Simulation summary

compound & symmetry & case & functional & cleavage energy [J/m2] \\
\hline
TaMoS$_4$ & Pmmn & 2D sheet, 2 layers & PBE+D3(BJ) & 0.58 \\
PbHgSe$_2$ & R3m & 2D sheet, 3 layers & r²SCAN+D3(BJ) & 0.31 \\
ordered Zr$_{0.5}$Ti$_{0.5}$Se$_2$ & P2/m & 2D sheet, 2 layers & PBE+D3(BJ) & 0.53 \\
InS (indium monosulfide) & P6$_3$/mmc & 2D sheet, 3 layers & CHGNet 0.3.0+D3(BJ) (machine-learned potential) & 0.35 \\
TiSSe & P6$_3$mc & 2D sheet, 4 layers & optB88-vdW & 0.38 \\
graphite (C) & P63/mmc & sheet, 3 layers & rVV10 & 0.47 \\
WMoS$_2$Se$_2$ & Cm & 2D sheet, 1 layer & PBE+D3(BJ) & 0.55 \\
alpha-mercury(II) iodide & - & 2D sheet, 5 layers & r²SCAN+D3(BJ) & 0.21 \\